Computed values

RPBE//rev-vdW-DF2 gives H atom transfer from adsorbed CH$_{3}$CH$_{2}$CH$_{2}$ to the Al-terminated RuAl(100) surface, leaving CH$_{3}$CHCH$_{2}$* an activation barrier from the adsorbed reactant of 1.17 eV.

r2SCAN+rVV10//rev-vdW-DF2 gives splitting of SiBr$_{2}$CH$_{3}$* into co-products CH$_{3}$* and SiBr$_{2}$* on the (110) face of molybdenum (remark: the same calculation in rev-vdW-DF2 missed its lab check; the path may rise further; only an estimate, as no saddle converged; further bonds break past the saddle) an activation barrier from the adsorbed reactant of 0.15 eV.

r2SCAN+rVV10//rev-vdW-DF2 predicts that H atom transfer from adsorbed SiH$_{2}$ to the Si-terminated Mo$_{5}$Si$_{3}$(110) surface, leaving SiH* (remark: the same calculation in rev-vdW-DF2 missed its lab check) has an activation barrier from the adsorbed reactant of 0.19 eV.

rev-vdW-DF2 gives the surface reaction Mo(NH$_{2}$)F(ads) → MoF(ads) + NH$_{2}$(ads) on Mo/N-terminated β-Mo$_{2}$N(001) (remark: this method missed its lab check) an activation barrier from the adsorbed reactant of 1.00 eV.

r2SCAN+rVV10//rev-vdW-DF2 predicts that the H-transfer step from adsorbed CH$_{3}$C(O)C(CH)CH$_{2}$ to the Ru(10$\bar{1}$1) surface, CH$_{3}$C(O)C(CH)CH$_{2}$* → CH$_{2}$C(CH)C(CH$_{2}$)O* + H* (remark: the same calculation in rev-vdW-DF2 missed its lab check) has an activation barrier from the adsorbed reactant of 0.54 eV.

RPBE//rev-vdW-DF2 gives dissociation of adsorbed I2 into 2 I adatoms on the Si-terminated NbSi$_{2}$(10$\bar{1}$2) surface (remark: the saddle is mainly another motion than the bond's breaking) an activation barrier from the adsorbed reactant of 0.14 eV and an energy of the transition state relative to the gas-phase reactant of -0.15 eV.

optB88-vdW//rev-vdW-DF2 predicts that the reaction Al(Me-amd)(CH3)* → Al(CH3)* + Me-amd* on Cu(111) (Me-amd: N,N'-dimethylacetamidinate) (remark: the same calculation in rev-vdW-DF2 missed its lab check) has an activation barrier from the adsorbed reactant of 1.15 eV.

r2SCAN+rVV10//rev-vdW-DF2 predicts that the reaction RhCp(CO)2* → RhCp(CO)* + CO* on Rh(111) precovered with 5.7 NH per nm² (simulation cell of 1.57 nm² in the surface plane) (remark: the same calculation in rev-vdW-DF2 missed its lab check on clean surfaces' barriers; the slab's lower magnetic state isn't used) has an activation barrier from the adsorbed reactant of 0.27 eV, an energy of the transition state relative to the gas-phase reactant of -2.66 eV and an energy of the transition state less that on the clean surface, both relative to the gas of 0.94 eV.

r2SCAN+rVV10//rev-vdW-DF2 predicts that the reaction SiH2I2* → SiH2I* + I* on Si-terminated ZrSi2(021) (axes c < a < b) (remark: the same calculation in rev-vdW-DF2 missed its lab check) has an activation barrier from the adsorbed reactant of 0.02 eV and an energy of the transition state relative to the gas-phase reactant of -0.62 eV.

RPBE//rev-vdW-DF2 gives surface decomposition of AlH$_{3}$Cl* to AlH$_{2}$Cl* + H* on the Al termination of θ-CuAl$_{2}$(001) an activation barrier from the adsorbed reactant of 0.49 eV.

RPBE//rev-vdW-DF2 gives H atom transfer from adsorbed CH$_{3}$OH to the Si-terminated TaSi$_{2}$(10$\bar{1}$2) surface, leaving CH$_{2}$OH* an activation barrier from the adsorbed reactant of 1.35 eV and an energy of the transition state relative to the gas-phase reactant of 1.31 eV.

optB88-vdW//rev-vdW-DF2 gives the decomposition of adsorbed Co(cyclo[C(CHCH$_{3}$)CHCHCHCH]) to an adsorbed cobalt atom and adsorbed cyclo[C(CHCH$_{3}$)CHCHCHCH] on the CoAl(110) surface terminated by both aluminum and cobalt (remark: the same calculation in rev-vdW-DF2 missed its lab check; the program warned about an electronic state; the barrier may be far too high, as the path may not begin at the reactant's lowest pose) an activation barrier from the adsorbed reactant of 0.88 eV.